Q: What does HLE17 give for a 2D form of Ta2WMoO11 (#160) (1-layer-thick film)?
A: The average electron effective mass is 0.68 m_0.

Task: estimate the HSE06 result for a Cu_Ir center in Ca2RuIrSn4 (#38) (1/4 substitution).
Answer: substitution energy E_sub 1.07 eV